Simulation summary

According to r²SCAN+rVV10, the reaction Si-H* + SiH3Cl → Si-SiH3* + HCl on Si$_{0.5}$Ge$_{0.5}$(100)-(2×1):H (1 H per dimer atom) (in-plane cell area 1.22 nm²) (remark: one random arrangement of the alloy) has a length of the new Si-Si bond in the product of 2.33 Å.